Calculated properties

- Zr₃Ge₃N₈ in C2, monoclinic, (100)-plane biaxial strain: -1%: r2SCAN distance from zirconium to the furthest atom in its first coordination sphere 2.186 Å, strain perpendicular to the (100) plane 1.406 %
- HfZrSi2O8 in C222, -1% uniaxial strain along [100]: PBE distance from zirconium to the furthest atom in its first coordination sphere 2.192 Å, avg. transverse strain ε_T 0.335 %
- ZrTi3O8 in Pm, +2% uniaxial strain along [100]: PBEsol distance from zirconium to the furthest atom in its first coordination sphere 2.134 Å, avg. transverse strain ε_T -0.592 %
- Hf5Zr2C7 in C2/m, -1% biaxial strain in the (100) plane: PBEsol distance from zirconium to the furthest atom in its first coordination sphere 2.319 Å, strain perpendicular to the (100) plane 0.565 %
- BaZrTe6 in Amm2, -1.5% biaxial strain in the (001) plane: PBE+D3(BJ) distance from zirconium to the furthest atom in its first coordination sphere 3.157 Å, strain perpendicular to the (001) plane 0.683 %
- HfZr₃C₂N₂ in Cm, monoclinic, (100)-plane biaxial strain: +0.75%: PBE distance from zirconium to the furthest atom in its first coordination sphere 2.363 Å, strain perpendicular to the (100) plane -0.449 %
- ZrS2 in Pca21, +0.75% uniaxial strain along [100]: PBEsol distance from zirconium to the furthest atom in its first coordination sphere 2.677 Å, avg. transverse strain ε_T -0.268 %
- ZrTi2VSi4 in Pmm2, at 8 GPa: PBEsol distance from zirconium to the furthest atom in its first coordination sphere 2.949 Å, relative volume variation -5.396 %
- Hf₃ZrS₅Se₃ in Pm, monoclinic, uniaxial [100] strain of +4.5%: PBE+D3(BJ) distance from zirconium to the furthest atom in its first coordination sphere 2.737 Å, avg. transverse strain ε_T -0.781 %
- ZrMoSi4 in P2, +0.8% uniaxial strain along [001]: PBE distance from zirconium to the furthest atom in its first coordination sphere 3.345 Å, avg. transverse strain ε_T -0.157 %
- HfZr3N4 in C2/m, -3% uniaxial strain along [100]: r2SCAN distance from zirconium to the furthest atom in its first coordination sphere 2.309 Å, avg. transverse strain ε_T 0.891 %
- ordered Hf₀.₇₅Zr₀.₂₅O₂ in Pmm2, orthorhombic: PBEsol distance from zirconium to the furthest atom in its first coordination sphere 2.070 Å